Simulation summary

Compound & Symmetry & Theory & Result \\
\hline
LiAgBr2 & R-3m & r2SCAN+rVV10 & crystallographic density Dx 5.16 g/cm³; energy above the lowest-energy combination of other phases 20 meV atom⁻¹; crystal binding energy relative to isolated atoms 3.00 eV/atom \\
ScTiB4 & P6/mmm & r2SCAN & V/N 9.2 Å³ per atom \\
CsF3 & Pa-3 & an independent-particle absorption spectrum (r2SCAN, shifted to HSE06's gap) & birefringence at 589 nm 0.000; optical constant n at 589 nm 1.66; calculated blueshift of the optical absorption onset from the electronic band gap 0.04 eV \\
AlHSe & P3m1 & r2SCAN+rVV10 & V/N 21.2 Å³ per atom \\